LAK on r2SCAN+rVV10 geometries predicts that 2H-MoTe2 (space group P63/mmc) doped with 1.6×10²¹ cm⁻³ tantalum occupying 12.5% of the molybdenum sites (layered bulk, periodic dopants (q = 0), undoped r2SCAN+rVV10 cell, w/o SOC) (remark: not checked against measurements; the sampled k-points may miss some valleys) has an EV − EF (undoped host with the same number of holes in jellium) of 0.226 eV.